Computed values

Q: What does harmonic transition-state theory on r²SCAN+rVV10//rev-vdW-DF2 give for HCl(a) → Cl(a) + H(a) on the Mo(110) surface predosed with nitrogen to a coverage of 8.0 atoms/nm² (periodic surface cell of 1.12 square nanometres) (remark: the same calculation in rev-vdW-DF2 missed its lab check on clean surfaces' barriers; any barrier to entering the layer is left out)?
A: The log10 of the reactive sticking probability at 300 °C, assuming no blocking by the layer is -3.5.

Task: estimate the harmonic transition-state theory on rev-vdW-DF2 result for the reaction Ru(EtCp)(dmpd)* → Ru(CH3C(CH)CHC(CH2)CH3)(EtCp)* + H* on Ru(0001) precovered with 5.0 O per nm² (1.59 nm² cell, dmpd: 2,4-dimethylpentadienyl) (remark: this method missed its lab check on clean surfaces' barriers; any barrier to entering the layer is left out; may be too fast, as any rise to the separated fragments isn't counted).
Answer: log10 of the reactive sticking probability at 300 °C, assuming no blocking by the layer 0.0

Q: What does harmonic transition-state theory on r²SCAN+rVV10//rev-vdW-DF2 give for MoCl$_5$* → MoCl$_4$* + Cl* on H-precovered, Si-terminated tetragonal MoSi$_2$(112) (7.3 H/nm²) (periodic surface cell of 1.24 square nanometres) (remark: the same calculation in rev-vdW-DF2 missed its lab check on clean surfaces' barriers; the surface itself rearranges; the layer rearranges into a higher form than its reference, and a lower one may exist; may be too fast, as any rise to the separated fragments isn't counted)?
A: The log10 of the reactive sticking probability at 300 °C, assuming no blocking by the layer is 0.0.

Task: estimate the harmonic transition-state theory on r²SCAN+rVV10//rev-vdW-DF2 result for HCOOH* → CHOH* + O* on Ir(111) precovered with 11.6 F/nm² (periodic surface cell of 1.03 square nanometres) (remark: the same calculation in rev-vdW-DF2 missed its lab check on clean surfaces' barriers; any barrier to entering the layer is left out).
Answer: log10 of the reactive sticking probability at 300 °C, assuming no blocking by the layer -3.6

Task: estimate the harmonic transition-state theory on RPBE//rev-vdW-DF2 result for the reaction Rh(C2H4)2(Cp)* → Rh(C2H4)(Cp)* + C2H4* on Rh(111) precovered with 5.1 H per nm² (periodic surface cell of 1.57 square nanometres) (remark: a lower path, on which other bonds change too, may exist; any barrier to entering the layer is left out; only an estimate, as no saddle converged; may be too fast, as any rise to the separated fragments isn't counted).
Answer: log10 of the reactive sticking probability at 300 °C, assuming no blocking by the layer -13.5